Simulation summary

Formula	Space group	System	Method	Remark	Result
I2 on clean Cu(111)	-	coverage 1.14 per nm², reacted: split into 2 × I (on Cu), 1 I-I bond opened	r2SCAN+rVV10	-	nonlocal dispersion term of the adsorption energy -0.48 eV
monoclinic indium gallium zinc oxide (InGaZnO4)	P2/m	vacancy–gallium defect pair (V_In–Ga_Zn), Ga and Zn ordered in rows, charge -1, spin 1/2, on the In site with 6 O at a mean 2.19 Å, about Cs symmetry, nucleus: Ga with 5 O at 1.87 to 2.17 Å, 3.7 Å from the atom with the most spin, mean of 2 alike	DFT-HSE06	the isotropic part lacks core polarization	principal ⁶⁹Ga hyperfine value (smallest in size) -2.10 MHz; principal ⁶⁹Ga hyperfine value (middle in size) -3.17 MHz; principal ⁶⁹Ga hyperfine value (largest in size) -3.27 MHz
surface reaction CH2OH* → HCHO* + H* on the Al-terminated γ-TiAl(110) surface	-	-	harmonic transition-state theory on r2SCAN+rVV10//rev-vdW-DF2	the same calculation in rev-vdW-DF2 missed its lab check on barriers; the slab's lower magnetic state isn't used	log10 of the forward rate constant in s⁻¹ (200 °C) 8.0; log10 of the forward rate constant in s⁻¹ (300 °C) 8.8; log10 of the forward rate constant in s⁻¹ (400 °C) 9.4; log10 of the backward rate constant in s⁻¹ (300 °C, per site at unit coverages) -4.1
alpha-Al2O3	R-3c	C on Al's site next to interstitial O, in its lowest form at each charge	DFT-HSE06	not checked against measurements	relaxation volume (charge +1, Fermi level at the valence band top) 9.6 Å³; relaxation volume (charge +1, Fermi level at the conduction band bottom) 17.8 Å³; slope of the formation energy with tensile biaxial strain in the (001) plane (charge +1, Fermi level at the valence band top) -259 meV/%; slope of the formation energy with tensile strain under uniaxial stress along [100] (charge +1, Fermi level at the valence band top, minimum over orientations) -129 meV/%; slope of the formation energy with tensile strain under uniaxial stress along [100] (charge +1, Fermi level at the valence band top, maximum over orientations) -67 meV/%
gas-phase abstraction reaction of H atoms with ScBr3 to give ScBr2 and HBr	-	-	r2SCAN-D4//ωB97X-D3(BJ)	the same calculation in ωB97M-V missed its lab check on transition metals' reaction enthalpies	reaction enthalpy at 298 K 88.9 kJ/mol
decomposition of adsorbed SiIOC(CH3)(CHC(CH3)(O)) to adsorbed acetylacetonate and adsorbed SiI on the silicon-terminated (011) face of RhSi in the MnP structure (indexed with b < a < c)	-	acac: acetylacetonate	RPBE//rev-vdW-DF2	not checked against measurements	reaction energy (each species adsorbed separately) 0.78 eV
tungstenite (tungsten disulphide)	P63/mmc	carbon substitutional on sulfur (C_S), 2H polytype, at the measured lattice, charge 0, C3v symmetry, local vibrational mode: the 2nd highest of 2	DFT-PBEsol	-	harmonic wavenumber 631 cm-1
amorphous Ga-Zn oxide (Ga:Zn = 1:2)	-	Ga atom (neighbours O at 1.80, 1.87, 1.88 and 1.88 Å; nearest metal Zn at 2.99 Å; 4.92 Å from the defect) at an O vacancy (charge +1; the missing O was bonded to 3 Ga; nearest metals Ga at 1.6 Å, Ga at 1.9 Å, Ga at 2.4 Å, Zn at 3.5 Å and Zn at 3.7 Å)	DFT-r2SCAN	a learned potential made the glass; this form is never the stable one in HSE06	net s spin on the atom (in its PAW sphere) 0.002 electrons; net p spin on the atom (in its PAW sphere) 0.003 electrons; net d spin on the atom (in its PAW sphere) 0.001 electrons
Mo(PF2)2(PF3)2(ads) → Mo(PF2)2(PF3)(ads) + PF3(ads) on Mo(110)	-	-	harmonic transition-state theory on r2SCAN+rVV10//rev-vdW-DF2	the same calculation in rev-vdW-DF2 missed its lab check on barriers; only an estimate, as no saddle converged	log10 of the forward rate constant in s⁻¹ (200 °C) 8.2; log10 of the forward rate constant in s⁻¹ (300 °C) 9.2; log10 of the forward rate constant in s⁻¹ (400 °C) 9.9
P_Ru substitution at the Σ3 (111)[1-10] STGB in CsCl-type RuAl	-	with 3.24 solute atoms per square nanometre	LAK + Landauer transport	the same calculation in r2SCAN missed its lab check on pure metals' clean boundaries; may not be converged	specific resistance added to the clean boundary's 0.64 fΩ m²; specific resistance 2.17 fΩ m²; mean electron reflection probability 75.1 %; Landauer conductance per area 0.3459 ×10¹⁵ S/m²
SiF2I on the Si-terminated (110) surface of Mo5Si3	-	-	RPBE//rev-vdW-DF2	the same calculation in rev-vdW-DF2 missed its lab check	formation energy (against HF(g), SiH4(g), HI(g) and H2(g)) -3.09 eV
monoclinic hafnium dioxide	P21/c	magnesium substitutional on hafnium (Mg_Hf), overall spin moment 1 μB when the defect charge is -1, 0 μB when it is -2	DD-r2SCAN	one charge is never the lowest (negative U); the host also self-traps holes; such values missed their lab check	vertical photoionization energy (hole release from charge -1) 3.05 eV
zincblende SiGe	-	vacancy–phosphorus defect pair (V_Si–P_Ge), an ordered alloy, charge +1, atom: Ge with 3 Si at 2.40 to 2.47 Å, 2.1 Å from the defect	DFT-r2SCAN	-	Bader charge of Ge (ground state) -0.19 e
gas-phase reaction Zn(vinyl)2 → ZnH(vinyl) + C2H2	-	-	r2SCAN-D4//PBE0-D3(BJ)	not checked against measurements	activation enthalpy at 298 K (one step) 217.2 kJ/mol
tetragonal (P42/nmc) ZrO2 with Ba on 6.25% of the cation sites and compensating vacancies on 3.12% of the O sites	-	clamped to the polar phase's (111) plane at 0% biaxial strain, in its own lowest orientation, one quasi-random Zr30Ba2O62 cell	DFT (LDA)	not checked against measurements; the tetragonal cell is distorted, and is tetragonal only on average	mean optical permittivity 5.47
Lu-doped In2O3 (Ia-3, 9.5×10²⁰ cm⁻³, 3.12% of In sites substituted)	-	charge-neutral periodic doping, site bonded to 6 oxygen atoms, cell fixed to the undoped r2SCAN lattice, dopant site symmetry 2, no spin-orbit interaction	LAK on r2SCAN geometries	not checked against measurements; another form is close in energy, and other methods may prefer it	dopant scattering potential for electrons (rms matrix element times cell volume, between states 0.62 Å⁻¹ apart and 1.21 eV from the band edge) 44 eV Å³
threefold-coordinated N with a dangling bond (bonded to three Ga) near Si3N4/GaN interfaces on polar GaN faces	-	0.9 Å into the GaN from interface 2, the N face, (000-1), of GaN against Si3N4, total charge 0, reaction: N• + H2 → N-H + H	HSE06 + transition-state theory with a kT/h prefactor	one path at one site in one model; the released atom ends up bonded, not free; not checked against measurements	log10 of the zero-point-corrected reverse rate per second (at 125 °C) -0.4; log10 of the zero-point-corrected reverse rate per second (at 400 °C) 5.3
amorphous indium gallium zinc oxide with an atomic ratio of In:Ga:Zn = 3:1:2	-	O atom (bonded to 1 In, 1 Ga and 1 Zn; 2.74 Å from the defect) at an O vacancy holding two H (charge +2; as one H on metal and a hydroxyl; the missing O was bonded to 2 In and 1 Ga; nearest metals Ga at 1.8 Å, In at 2.2 Å, In at 2.4 Å, Ga at 3.4 Å and Zn at 3.5 Å)	DFT-r2SCAN	such values missed their lab check; a learned potential made the glass	quadrupole coupling C_Q of ¹⁷O 5.08 MHz; field-gradient asymmetry η 0.18
amorphous In2O3	-	O atom (of a hydroxyl; neighbours In at 2.19 Å (which has 5 O), In at 2.24 Å (7 O), In at 2.28 Å (6 O); H at 1.004 Å; 1.0 Å from the defect) at interstitial H (charge -1; as a hydroxyl; nearest metals In at 2.4 Å, In at 2.5 Å, In at 2.6 Å, In at 2.8 Å and In at 3.1 Å)	r2SCAN ΔSCF	a learned potential made the glass; the structure isn't a minimum in HSE06; metals trap two of the electrons, and in HSE06 such forms are almost never as stable as charge +1; includes a lasting rearrangement of the glass; without the cell's charged background, about 0.2 eV higher per unit of positive charge	core-level O 1s binding-energy shift (relative to its element's mean in the defect-free film) 1.25 eV
the 180° domain wall on (31-40) in wurtzite ZnO	-	an IDB* with a kink every 3½ cells, whose step moves those kinks, at +3% biaxial strain across the polar axis	r2SCAN+rVV10	this method missed its lab check	expansion across the wall 6 pm
initially bare Ge(100), with buckled dimers (p(2×2)), after adsorbing 7.8 Br per nm²	-	1.28 nm² cell	r2SCAN+rVV10	a rebuilt layer, which a real surface needn't reach	mean Bader charge before the modification (surface Ge bonded to 1 Br of the added atoms) 0.05 e; mean Bader charge after the modification (surface Ge bonded to 1 Br of the added atoms) 0.41 e; mean length of the intact back bonds to Ge before the modification (surface Ge bonded to 1 Br of the added atoms) 2.503 Å; mean length of the intact back bonds to Ge after the modification (surface Ge bonded to 1 Br of the added atoms) 2.491 Å
zinc-blende InP	F-43m	Sn on P's site, charge -1, no free-carrier scattering	HSE06 (partly with r2SCAN force constants) + T-matrix and Boltzmann transport	the same calculation in r2SCAN missed its lab check on dopants that give free carriers; the defect's scattering is probably a little low	lattice thermal conductivity at 300 K (1e17 defects/cm³) 71.1 W/(m K); lattice thermal conductivity at 300 K (1e18 defects/cm³) 66.8 W/(m K); lattice thermal conductivity at 300 K (1e19 defects/cm³) 49.9 W/(m K); lattice thermal conductivity at 300 K (1e20 defects/cm³) 28.4 W/(m K); lattice thermal conductivity at 300 K (1e21 defects/cm³) 13.6 W/(m K)
elementary reaction *Al(Me-amd)(C2H5)2 → *Al(Me-amd)(C2H5) + *C2H5 on NiAl(110) (Al/Ni termination)	-	Me-amd: N,N'-dimethylacetamidinate	rev-vdW-DF2	-	Al-C distance in the transition state (breaking bond) 2.48 Å; magnitude of the transition state's imaginary frequency (rigid slab) 74 cm-1; net Bader charge on the adsorbate in the transition state -0.31 e; zero-point correction to the forward barrier -0.04 eV
tetragonal P42/nmc phase of Hf0.5Zr0.5O2 with Gd (6.25% of cation sites) and Ce (3.12% of cation sites), charge-balanced by vacancies on 1.56% of the O sublattice	-	zero stress, one Zr15Hf14Gd2CeO63 special quasirandom structure (SQS)	DFT-HSE06	the same calculation in r2SCAN+rVV10 missed its lab check	mean static permittivity (at fixed strain) 47.6; lowest principal static permittivity (at fixed strain) 22.3; middle principal static permittivity (at fixed strain) 46.4; highest principal static permittivity (at fixed strain) 74.0
Si-substituted Pca2₁ Hf0.5Zr0.5O2, 6.25% of cation sites	-	(111)-oriented film at -1% epitaxial strain, biaxial, one Hf15Zr15Si2O64 special quasirandom structure, uniform switching through the Pbcm phase, oxygen ions passing through the cation planes	HSE06 on r2SCAN+rVV10 geometries	not checked against measurements	switching barrier 201.3 meV per formula unit
the product complex of the gas-phase ligand exchange TaBr5 + AlH3 → TaHBr4 + AlH2Br	-	singlet	ωB97X-D3(BJ)	-	entropy at 298 K and 1 bar relative to the separated reactants -139.0 J/(mol K); Ta-Al distance (additional bond between the two reactants) 2.95 Å; Ta-Al Mayer bond order (additional bond between the two reactants) 0.28; Ta-H distance (additional bond between the two reactants) 1.87 Å; Ta-H Mayer bond order (additional bond between the two reactants) 0.51; Br-Al distance (additional bond between the two reactants) 2.40 Å
protolytic elimination of H2 from IrH(CO)4 + CH3OH to form Ir(CH3O)(CO)4 in the gas phase	-	-	ωB97X-D3(BJ)	-	reaction entropy at 298 K and 1 bar -37.1 J/(mol K); zero-point contribution to the reaction enthalpy -21.1 kJ/mol
cubic rhodium aluminide (RhAl)	Pm-3m	free-standing [110] nanowire (d = 0.57 nm), Al4Rh4 per period, 8 atoms in total	RPBE on rescaled r2SCAN geometries	not checked against measurements	excess energy over the bulk crystal (0 K) 1.339 eV/atom; excess energy per nominal surface area (0 K) 2.23 J/m²
amorphous indium gallium zinc oxide with an atomic ratio of In:Ga:Zn = 2:3:1	-	Ga atom (neighbours O at 1.78, 1.80, 1.91 and 1.93 Å; nearest metal Ga at 2.95 Å; 4.72 Å from the defect) at an O vacancy (charge +1; the missing O was bonded to 1 In and 2 Ga; nearest metals Ga at 1.7 Å, In at 2.1 Å, Ga at 2.6 Å, Ga at 2.6 Å and Ga at 3.4 Å)	HSE06 on r2SCAN geometries	a learned potential made the glass; this form is never the stable one in HSE06	net s spin on the atom (in its PAW sphere) 0.004 electrons; net p spin on the atom (in its PAW sphere) 0.004 electrons; net d spin on the atom (in its PAW sphere) 0.001 electrons
gas-phase reaction SbPh3 → SbPh2 + Ph	-	-	a collision-limit estimate on r2SCAN-D4//PBE0-D3(BJ)	not checked against measurements	log10 of an upper bound on the high-pressure rate constant in s⁻¹ (200 °C) -8.4; log10 of an upper bound on the high-pressure rate constant in s⁻¹ (300 °C) -3.4; log10 of an upper bound on the high-pressure rate constant in s⁻¹ (400 °C) 0.2
gas-phase reaction MoOCl4 + SiF(OSiH3)3 → MoOCl3F + SiCl(OSiH3)3	-	second reactant: a molecular model of a fluoride; surface modeled: silica	transition-state theory with Eckart tunneling on ωB97M-V//ωB97X-D3(BJ)	not checked against measurements	log10 of the reaction probability per collision (100 °C, high-pressure limit) -18.0; log10 of the reaction probability per collision (200 °C, high-pressure limit) -15.6; log10 of the reaction probability per collision (300 °C, high-pressure limit) -14.0; log10 of the reaction probability per collision (400 °C, high-pressure limit) -12.9
SiH2(OH)-SnH3 cluster model of SiGeSn at the third transition state of silicon–tin bond scission by HF2⁻ in water	-	3 further explicit waters, etchant at 1 mol/L, direct path with no adduct; at this point: H transfer	B3LYP-D4/C-PCM	-	Si-Sn distance (bond to the leaving group) 5.341 Å; magnitude of the imaginary frequency 565 cm-1